Simulation summary

| compound | system | theory | remark | thermodynamic threshold (T = 0 K) [eV] |
|---|---|---|---|---|
| dissociative electron attachment to gas-phase Ni(OH)2 producing Ni(OH)⁻ and OH | - | PBE0-D3(BJ)//ωB97X-D3(BJ) | not checked against measurements; a ground state's spin is unsure | 2.95 |
| gas-phase dissociative electron attachment e⁻ + LaCl2(NMe2) → LaCl2 + NMe2⁻ | - | r2SCAN-D4//ωB97X-D3(BJ) | not checked against measurements | 3.08 |
| gas-phase dissociative ionization e⁻ + MgCl(NHtBu) → Mg(NHtBu)⁺ (rearranged) + Cl + 2 e⁻ | - | PBE0-D3(BJ)//ωB97X-D3(BJ) | not checked against measurements | 11.43 |
| the gas-phase dissociative ionization e⁻ + TeO(OH)2 → TeO(OH)⁺ + OH + 2 e⁻ | - | ωB97M-V//ωB97X-D3(BJ) | not checked against measurements | 11.94 |
| the gas-phase ion-pair formation e⁻ + ScH3 → ScH2⁺ + H⁻ + e⁻ | - | PBE0-D3(BJ)//ωB97X-D3(BJ) | not checked against measurements; a ground state's spin is unsure | 9.00 |
| gas-phase dissociative ionization e⁻ + 1,3-C4F6 → CF2CFCCF2 + F⁺ + 2 e⁻ | parent molecule: hexafluoro-1,3-butadiene | PBE0-D3(BJ)//ωB97X-D3(BJ) | - | 21.87 |
| gas-phase DEA pathway from ZrCl3(OCH2CF3) to the fragment anion OCH2CF3⁻ and its neutral counterpart ZrCl3 | - | ωB97M-V//ωB97X-D3(BJ) | not checked against measurements | 2.50 |
| the gas-phase dissociative electron attachment e⁻ + SiBr(NMe2)2 → Si(NMe2)2 + Br⁻ | - | ωB97M-V//ωB97X-D3(BJ) | not checked against measurements | -1.18 |
| the gas-phase ion-pair formation e⁻ + GaH(PH3) → GaH⁻ + PH3⁺ + e⁻ | - | r2SCAN-D4//ωB97X-D3(BJ) | not checked against measurements | 9.69 |
| gas-phase ion-pair formation e⁻ + Ni(OH)(Me-amd) → Ni(OH)⁺ + Me-amd⁻ + e⁻ | Me-amd: N,N'-dimethylacetamidinato | ωB97M-V//ωB97X-D3(BJ) | not checked against measurements | 10.30 |
| gas-phase ion-pair formation e⁻ + AlCl3(NMe3) → AlCl3⁻ + NMe3⁺ + e⁻ | - | PBE0-D3(BJ)//ωB97X-D3(BJ) | not checked against measurements | 7.98 |
| gas-phase dissociative electron attachment e⁻ + MoOCl(OiPr) → MoO(OiPr) + Cl⁻ | - | B2GP-PLYP-D3(BJ)//ωB97X-D3(BJ) | not checked against measurements | 0.88 |
| the gas-phase ion-pair formation e⁻ + SiMe2Et → SiMeEt⁺ + CH3⁻ + e⁻ | - | PBE0-D3(BJ)//ωB97X-D3(BJ) | not checked against measurements | 10.34 |
| gas-phase dissociative electron attachment e⁻ + Al(CH2SiMe3)Cl2 → AlCl2⁻ + CH2SiMe3 | - | ωB97M-V//ωB97X-D3(BJ) | not checked against measurements | 1.33 |
| gas-phase dissociative ionization e⁻ + SiH3(OMe) → SiH2(OMe)⁺ + H + 2 e⁻ | - | CCSD(T)//ωB97X-D3(BJ) | not checked against measurements | 10.92 |
| gas-phase dissociative electron attachment e⁻ + W(CO)4(NCMe) → W(CO)4⁻ + MeCN | NCMe: acetonitrile | B2GP-PLYP-D3(BJ)//ωB97X-D3(BJ) | not checked against measurements | -0.26 |
| gas-phase ion-pair dissociation e⁻ + TaHCl3 → TaCl3⁺ + H⁻ + e⁻ | - | PBE0-D3(BJ)//ωB97X-D3(BJ) | not checked against measurements | 9.73 |
| gas-phase ion-pair formation e⁻ + WMe4 → WMe3⁺ + CH3⁻ + e⁻ | - | r2SCAN-D4//ωB97X-D3(BJ) | not checked against measurements; a ground state's spin is unsure | 9.84 |
| electron-induced loss of a singly charged hydrogen cation from gas-phase CHClBr2 leaving neutral CClBr2 and 2 free electrons | - | B2GP-PLYP-D3(BJ)//ωB97X-D3(BJ) | this method's mean absolute error is over its lab check's limit | 17.45 |
| GeHF⁻ + H dissociation channel of electron attachment to an isolated GeH2F molecule | - | B2GP-PLYP-D3(BJ)//ωB97X-D3(BJ) | not checked against measurements | 0.91 |
| the gas-phase dissociative ionization e⁻ + ZrCpMe2 → ZrMe2 + Cp⁺ + 2 e⁻ | - | PBE0-D3(BJ)//ωB97X-D3(BJ) | not checked against measurements; a ground state's spin is unsure | 12.69 |
| gas-phase dissociative electron attachment e⁻ + HfMeF3 → HfF3 + CH3⁻ | - | r2SCAN-D4//ωB97X-D3(BJ) | not checked against measurements | 3.37 |
| gas-phase dissociative ionization e⁻ + dmbd → CH3C(CH2)CCH2⁺ + CH3 + 2 e⁻ | parent molecule: 2,3-dimethyl-1,3-butadiene | CCSD(T)//ωB97X-D3(BJ) | - | 11.23 |
| gas-phase ion-pair dissociation e⁻ + WClBr → WBr⁺ + Cl⁻ + e⁻ | - | ωB97M-V//ωB97X-D3(BJ) | not checked against measurements; a ground state's spin is unsure | 8.77 |